First-principles data

manganese iridium nitride (Mn6Ir2N) in #123
functional: DFT (PBE)
V/N: 11.9 A^3/atom

Cs2InPb4 in I422
functional: hybrid DFT (HSE06)
calculated minimum direct band gap: 1.11 eV